Computed values

α-cristobalite SiO2(101) with a single-silanol density of 4.9 nm⁻², band of the symmetric C-H stretch of CH3 bonded to N (5 modes per cell) at the reacting site after the step La-O-H* + Hf(NMe2)4 → La-O-Hf(NMe2)3* + HNMe2 (earlier: LaCp3 binds at O-H and loses Cp as CpH, then H2O replaces the grafted group's Cp with OH, releasing CpH (twice)), cell area 1.6 nm²
functional: r2SCAN+rVV10
remark: such values missed their lab check in r2SCAN+rVV10; other bonds also changed, which the equation doesn't show; the product may have lower forms
intensity-weighted band center in the harmonic approximation: 2928 cm⁻¹
ν_anh (Morse estimate): 2799 cm⁻¹
harmonic frequency of the deuterated isotopologue (D replacing H): 2102 cm⁻¹